First-principles data

Q: What does GGA-PBE give for Fe3NiSb7As (Pm)?
A: The magnetic moment is 0.15 μB per atom.

Task: estimate the GGA-PBEsol result for MnBi (11-20) (P6_3/mmc) (4.2 Å thick layer).
Answer: magnetic moment 1.65 μB per atom

Q: What does GGA-PBEsol give for MnFe2Ni9 (0001) (P-3m1) (6.1 Å thick layer)?
A: The magnetic moment is 1.20 μB per atom.

Q: What does GGA-PBEsol give for a (110) surface slab of TiFeSb (~8 Å thick, outermost Ti replaced by Zn)?
A: The magnetic moment is 0.16 μB per atom.

Task: estimate the GGA-PBE result for FeNiZnSn (110) (P4mm) (6.4 Å thick layer).
Answer: magnetic moment 0.64 μB per atom

Q: What does optB88-vdW give for a two-dimensional crystal of 1T-CrTe2 (1-layer-thick film)?
A: The magnetic moment is 0.80 μB per atom.

Task: estimate the GGA-PBEsol result for IrMn (P4/mmm) (remark: doubtful).
Answer: magnetic moment 0.51 μB per atom

Q: What does GGA-PBEsol give for L10 NiFe (110) (5.2 Å thick layer)?
A: The magnetic moment is 1.77 μB per atom.

Task: estimate the DFT-LDA result for NbMnP (010) (Pnma) (3.6 Å thick layer).
Answer: magnetic moment 0.40 μB per atom

Q: What does GGA-PBE give for MoGeO4 (010) (Cmmm) (10.1 Å thick layer) (remark: not the ground state; doubtful)?
A: The magnetic moment is 0.26 μB per atom.

Q: What does GGA-PBEsol give for Ni3Au2 (R-3m)?
A: The magnetic moment is 0.32 μB per atom.

Task: estimate the WC result for HfVO4 (100) (P-42_1m) (9.3 Å thick layer).
Answer: magnetic moment 0.17 μB per atom